Simulation summary

Task: estimate the PBEsol result for AgY₃O₆ in P2/m, monoclinic.
Answer: formation enthalpy -2.75 eV atom⁻¹

Q: What does PBEsol give for Sr2Zr3O8 in C2/m?
A: The mean clamped-ion dielectric constant is 3.959 and the isotropically averaged refractive index n(λ → ∞) is 1.990.